rhombohedral Sr$_{2}$PdZnAl$_{6}$ in #148, Si$_\text{Al}$, 1 in 24 by PBEsol -> energy of substitution 0.27 eV
orthorhombic CaMgSb$_{2}$ in #59, neutral H$_\text{i}$, 32-atom cell, from the pure elements by vdW-DF3-opt2 (remark: doubtful: it includes the strain energy of another functional's geometry) -> E$_{f}$ 0.57 eV